* intermetallic W₂Pt₄Ni₃, thin film exposing the (100) face, about 8 Å thick (on the ordered crystal's own axes), with Co for the outermost Ni: r2SCAN net magnetization 0.2 μ_B/atom
* (001) monoclinic intermetallic EuGa surface [C2/m], 5.2 Å film: r2SCAN net magnetization 3.6 μ_B/atom
* SmScSi [I4/mmm]: HSE06 net magnetization 2.0 μ_B/atom
* tetragonal intermetallic MoFeRhNi [I4̄m2]: SCAN+rVV10 net magnetization 0.6 μ_B/atom
* monoclinic chromium zirconium sulfide (Cr₂ZrS₄) [C2/m], (001) slab, 5.4 Å film: r2SCAN net magnetization 0.6 μ_B/atom
* cubic sodium rhenium fluoride (NaReF₆) [Fm3̄m], (001) slab, 12.6 Å film: LDA net magnetization 0.2 μ_B/atom
* (112̄0) trigonal intermetallic MnFe₂Ni surface [P3m1], 3.7 Å film: LDA net magnetization 2.6 μ_B/atom
* trigonal platinum cobalt germanide (PtCoGe) [P3m1]: BEEF-vdW net magnetization 0.2 μ_B/atom
* (010) monoclinic Rb₂P₂MnS₆ surface [P2₁/c], 12.2 Å film: LDA net magnetization 0.5 μ_B/atom
* tetragonal tantalum niobium nickel silicide (TaNbNi₂Si₄) [P4mm]: PBEsol net magnetization 0.1 μ_B/atom
* cubic potassium vanadium bromide (K₂VBr₆) [Fm3̄m], (111) slab, 11.7 Å film: HISS net magnetization 0.1 μ_B/atom
* monoclinic manganese nickel germanide (MnNi₄Ge) [C2/m], (100) slab, 15.0 Å film: r2SCAN net magnetization 0.9 μ_B/atom
* tetragonal intermetallic RhCoAl₂ [P4/mmm]: vdW-DF-cx net magnetization 0.0 μ_B/atom
* (101̄0) rhombohedral intermetallic Ru₅Co surface [R32], 6.6 Å film: r2SCAN net magnetization 0.7 μ_B/atom
* (110) cubic Ba₂PoMnO₆ surface [Fm3̄m], 8.7 Å film: r²SCAN+rVV10 (remark: not the ground state) net magnetization 0.3 μ_B/atom
* MnCo4Ni4, (100) film, about 11 Å thick (on the ordered crystal's own axes), with Pt for the outermost Ni: HSEsol net magnetization 1.6 μ_B/atom